Calculated properties

r²SCAN gives ordered ScZr$_{0.5}$Ti$_{1.5}$MnP$_2$ (Cm, no. 8) (remark: doubtful) a mean distance from Zr to its 5 nearest neighbours of 2.652 Å and a mean distance from Mn to its 5 nearest neighbours of 2.600 Å.